First-principles data

| formula | case | method | remark | result |
|---|---|---|---|---|
| reaction AlH3(N(CH3)3)* → AlH2(N(CH3)3)* + H* on Al-terminated γ-TiAl(110) precovered with 17.5 Al per nm² | simulation cell of 1.37 nm² in the surface plane | r2SCAN+rVV10//rev-vdW-DF2 | the same calculation in rev-vdW-DF2 missed its lab check on clean surfaces' barriers; the slab's lower magnetic state isn't used | activation barrier from the adsorbed reactant 0.39 eV; energy of the transition state relative to the gas-phase reactant -1.18 eV; energy of the transition state less that on the clean surface, both relative to the gas 0.75 eV |
| Si3N4 (amorphous, surface F: 4.3 nm⁻², surface NH: 4.3 nm⁻²) | etch step (*N)3SiF + HF(g) + NH3(g) → (*N)2SiF2 + *NH + NH3(g) (HF breaking the Si-N back bond, with NH3 as the proton's relay), fourfold-coordinated Si, initially 1.58 Å from F and 1.73/1.77/1.80 Å from its N neighbors, 1.80 Å bond dissociates, 1.16 nm² simulation cell | RPBE//r2SCAN+rVV10 | r2SCAN+rVV10 missed its lab check on barriers; a barrierless path may exist; a higher saddle may lie on the way; a lower path may exist; its edge-sharing tetrahedra may be unusually reactive; one patch of a glass that a learned potential made; one site of one small amorphous model; the saddle covers only a later part of the step; the surface is metastable, as it has a lower form | activation barrier (from the start of the path) 2.49 eV; transition-state energy (relative to the separated reactants) 1.48 eV |